Calculated properties

1. clean Mo(110), tetrakis(dimethylamido)hafnium adsorbed on a full inhibitor layer of 3-hexyne (bound by hexyne → C6H9* + ½ H2; 3.3 per nm²), 1.54 nm² supercell: transition-state theory on optB88-vdW//r2SCAN+rVV10 (remark: not checked against measurements; with estimated vibrations) Arrhenius activation energy of molecular desorption (250 °C) 0.80 eV, log10 of the rate constant of molecular desorption in s⁻¹ (150 °C) 9.5, log10 of the rate constant of molecular desorption in s⁻¹ (250 °C) 11.4, log10 of the rate constant of molecular desorption in s⁻¹ (350 °C) 12.6
2. bare C54-TiSi2(001) slab, tetrakis(dimethylamido)hafnium adsorbed on a full inhibitor layer of acetylacetone (enol) (bound by Hacac → C5H7O2* + H*; 2.6 per nm²), less one molecule per cell,, 1.57 nm² supercell: transition-state theory on r2SCAN+rVV10 (remark: not checked against measurements; the slab has a lower form; with estimated vibrations) Arrhenius activation energy of molecular desorption (250 °C) 2.38 eV, log10 of the prefactor of molecular desorption in s⁻¹ (250 °C) 24.1, log10 of the rate constant of molecular desorption in s⁻¹ (150 °C) -4.3, log10 of the rate constant of molecular desorption in s⁻¹ (250 °C) 1.2, log10 of the rate constant of molecular desorption in s⁻¹ (350 °C) 4.8
3. bare W(110), HfI4 adsorbed on a full inhibitor layer of 3-hexyne (bound by hexyne → C6H9* + ½ H2; 3.4 per nm²), less one molecule per cell,, 1.48 nm² cell: transition-state theory on rev-vdW-DF2//r2SCAN+rVV10 (remark: not checked against measurements; with estimated vibrations) Arrhenius activation energy of molecular desorption (250 °C) 0.67 eV, log10 of the rate constant of molecular desorption in s⁻¹ (150 °C) 10.8, log10 of the rate constant of molecular desorption in s⁻¹ (250 °C) 12.3
4. bare Cu(111), tetrakis(tert-butoxo)hafnium adsorbed, 1.48 nm² cell: transition-state theory on r2SCAN+rVV10 Arrhenius activation energy of molecular desorption (250 °C) 1.61 eV, log10 of the prefactor of molecular desorption in s⁻¹ (250 °C) 22.0, log10 of the rate constant of molecular desorption in s⁻¹ (150 °C) 2.8, log10 of the rate constant of molecular desorption in s⁻¹ (250 °C) 6.5, log10 of the rate constant of molecular desorption in s⁻¹ (350 °C) 8.9, log10 of the rate constant of molecular desorption in s⁻¹ (450 °C) 10.7